Computed values

HfSn2Te5Se, sheet by DFT-PBEsol (remark: doubtful) → work function 5.28 eV
ZrTiGeSi3 (space group C2), (100) surface, 6.5 Å film by DFT-PBEsol → work function 4.12 eV
Ni3Sn2 (space group Pnma), (100) surface, 14.1 Å film by DFT (LDA) → work function 4.70 eV
LaPd2Sb2 (space group P4/nmm), (100) surface plane, 4.6 Å thin film by rev-vdW-DF2 → work function 4.31 eV
1T-titanium(IV) selenide, sheet, 4L by r2SCAN+rVV10 → work function 5.51 eV
MoSeTe (space group P2_1/m), sheet, 2L by PBE+D3(BJ) → work function 4.60 eV
marcasite-type RuAs2 (space group Pnnm), (100) surface, 10.9 Å film by DFT-PBEsol → work function 4.82 eV
WC-type NbN (space group P-6m2), (11-20) surface, 8.8 Å film by PW91 → work function 3.68 eV; vs measured: NbN (phase not stated): work function 3.92 eV
hexagonal Pd2Ge, (10-10) surface plane, 17.3 Å thin film by rev-vdW-DF2 → work function 4.88 eV
CoCuSn2 (space group P-3m1), (11-20) surface plane, 7.9 Å thin film by DFT-PBEsol → work function 4.50 eV
GdN (space group Fm-3m), (001) surface, 14.8 Å film by DFT-PBEsol → work function 2.85 eV
FeCoNi (space group P3m1), (11-20) surface plane, 6.1 Å thin film by DFT (LDA) → work function 4.35 eV
SiC2 (silicon dicarbide) (space group P-3m1), (11-20) surface plane, 5.8 Å thin film by DFT-PBEsol → work function 4.77 eV
TiW (space group Cmmm), (010) surface plane, 13.7 Å thin film by DFT-PBE → work function 4.56 eV
Cu (copper), (110) film, ~8 Å thick, outermost Cu replaced by Ni by DFT-PBEsol → work function 4.63 eV
BaCu2As2 (space group I4/mmm), (100) surface, 8.4 Å film by DFT-PBEsol → work function 4.16 eV
CoFe (space group Imma), (010) surface plane, 5.9 Å thin film by DFT-PBEsol → work function 4.94 eV
HfTiS2Se2 (space group P2/m), sheet, 2 layers by DFT-PBEsol → work function 5.54 eV
MgAg3 (space group I4/mmm), (100) surface plane, 4.1 Å thin film by DFT-PBE → work function 3.91 eV
fluorite-type nickel disilicide, (111) surface plane, 12.4 Å thin film by DFT-PBE → work function 4.58 eV; vs measured: NiSi2 (Fm-3m): work function 5.03 eV
LiAg, (110) film, about 13 Å thick by DFT-PBEsol → work function 3.53 eV
LiFeSSe (space group P3m1), (11-20) surface plane, 5.3 Å thin film by DFT-PBEsol (remark: doubtful) → work function 4.84 eV
BaSrMg2, (010) film, ca. 8 Å thick, in the ordered crystal's own setting by DFT-PBEsol → work function 2.74 eV
cubic strontium disilicide, (001) surface plane, 4.9 Å thin film by DFT (r2SCAN) → work function 3.33 eV